DFT results

According to r²SCAN ΔSCF on r²SCAN+rVV10 geometries, a C atom (in C2H6In; bonded to 3 H and In; one of 2 alike) of the adsorbed product of the step O-H* + InMe3 → O-InMe2* + CH4 on α-quartz SiO2(10-10) with 7.6 vicinal silanols per nm² (coverage 0.76 per nm²) (remark: not checked against measurements; the product may have lower forms) has a C 1s core-level shift relative to C bonded to 3 H and In in gas-phase InMe3 of 0.02 eV, an initial-state effect on the C 1s CLBE shift, referenced to C bonded to 3 H and In in InMe3 vapor of 0.69 eV and a screening contribution to the C 1s binding-energy shift relative to C bonded to 3 H and In in trimethylindium vapour of -0.67 eV.
According to r²SCAN ΔSCF on r²SCAN+rVV10 geometries, a C atom (in C4H12NSi; bonded to 3 H and C; one of 2 alike) of the adsorbed product of the step O-H* + SiH2(NEt2)2 → O-SiH2(NEt2)* + HNEt2 on hydroxylated (-111) face of monoclinic-phase HfO2 bearing 2.3 terminal and 2.3 bridging OH groups per square nanometer (coverage 0.76 per nm²) (remark: not checked against measurements; the product may have lower forms) has a C 1s BE shift relative to C bonded to 3 H and C in isolated gas-phase BDEAS of -0.42 eV, an initial-state part of the C 1s shift (relative to C bonded to 3 H and C in gaseous SiH2(NEt2)2) of 0.49 eV and a final-state (screening) part of the C 1s shift (relative to C bonded to 3 H and C in gaseous SiH2(NEt2)2) of -0.91 eV.